{"formula": "Sb2Te2S (011) surface", "sg": "Pnma", "case": "Te termination above Sb, from the bulk band edges", "xc": "r2SCAN+rVV10", "electron affinity [eV]": 4.71}
{"formula": "BaNdGaO4", "sg": "P2_12_12_1", "case": "vanadium replacing Ga", "xc": "HSE06", "remark": "4f levels left out", "transition level above valence band (+2/+1) [eV]": 2.37, "transition level below conduction band (+2/+1) [eV]": 3.11, "transition level above valence band (+1/0) [eV]": 3.36, "transition level below conduction band (+1/0) [eV]": 2.11, "transition level above valence band (0/-2) [eV]": 4.62, "transition level below conduction band (0/-2) [eV]": 0.86}
{"formula": "Mg3ZnO4 (01-12) surface", "sg": "R-3m", "case": "half a layer of O termination above half a layer of Mg, half a layer of O and MgZn, from the bulk band edges", "xc": "HSE06", "ionization energy [eV]": 8.11}
{"formula": "monoclinic gallium(III) oxide", "case": "defect pair of Mg replacing Ga and a missing O atom (Mg(Ga)–v(O))", "xc": "HSE06", "metastable transition level above valence band (+1/0) [eV]": 3.45, "metastable transition level below conduction band (+1/0) [eV]": 0.74, "metastable transition level above valence band (0/-1) [eV]": 2.58, "metastable transition level below conduction band (0/-1) [eV]": 1.61}
{"formula": "In2Ta3Cl9", "sg": "C2/m", "case": "O on Cl's site, site 4g at 0 0.27 0, in the growth that favours it most", "xc": "r2SCAN+rVV10 with HSE06 band edges", "formation energy with Fermi level in mid gap [eV]": 0.31}
{"formula": "Na2Ta4O11", "sg": "R-3c", "case": "Ni replacing Ta (Ni(Ta)), site 18e at 0.36 0 0.25, in the growth that favours it most", "xc": "r2SCAN with HSE06 band edges", "remark": "further charges may be stable", "formation energy with Fermi level in mid gap [eV]": 1.72}
{"formula": "BaAuGa (100) surface", "sg": "P2_13", "case": "Au termination above Ba", "xc": "r2SCAN", "tensile surface stress averaged over directions [N/m]": -0.3}
{"formula": "hexavanadium tridecaoxide", "sg": "Fmmm", "xc": "r2SCAN+U", "formation energy [eV per atom]": -2.39, "experimental value": "V6O13 (C2/m): formation enthalpy = -1062 kcal/mol (298 K)"}